Compound & Space group & Case & Theory & Remark & Ionization energy [eV] \\
\hline
GaTl$_2$LiF$_6$ (11$\bar{2}$0) surface & #164 & 8.8 Å film & DFT-HSE06 & - & 8.1 \\
Al$_2$Ga$_2$BAs$_5$ (11$\bar{2}$0) surface & #160 & 7.8 Å film & HISS & - & 5.8 \\
GeO$_2$ (100) surface & #12 & 13.7 Å film & SCAN+rVV10 & - & 8.9 \\
GeSi$_5$ (100) surface & #31 & 7.7 Å film, hydrogen-capped & MS0 & - & 5.1 \\
NiAs-type MgTe (11$\bar{2}$0) surface & - & 6.3 Å film & DFT-HSE06 & - & 5.9 \\
SnIn$_2$S (110) surface & #122 & 4.4 Å film & DFT-HSE06 & - & 5.0 \\
Zn$_2$Ge$_3$O$_8$ & - & (100) film, about 10 Å thick (on the ordered crystal's own axes) & DFT-r2SCAN & - & 6.7 \\
ordered In$_{0.6}$Ga$_{0.4}$P$_{0.2}$Sb$_{0.8}$ (100) surface & #44 & 8.8 Å film & DFT-HSE06 & - & 4.9 \\
Ga3Al2P2Sb3 & R3m & (11-20) surface, 8.3 Å film & DFT-PBEsol & - & 4.9 \\
YTaO4 & I41md & (100) surface, 10.4 Å film & rMS-RPBEl & - & 6.4 \\
SnW$_2$S$_5$Te & #8 & sheet, 2 layers & vdW-DF-C09 & doubtful & 5.8 \\
GaInAgLa (110) surface & #216 & 5.0 Å film & WC & - & 3.1 \\
alpha-NaSbS$_2$ (001) surface & - & 14.2 Å film & DFT-HSE06 & - & 5.1 \\
LiBaBi & P4/nmm & (100) surface, 14.9 Å film & HISS & - & 3.1 \\
ScAgTe2 & P-421m & (001) surface, 13.7 Å film & DFT (LDA) & - & 5.3 \\
InHgPSe (11$\bar{2}$0) surface & #160 & 10.5 Å film & r2SCAN+SOC & - & 5.5 \\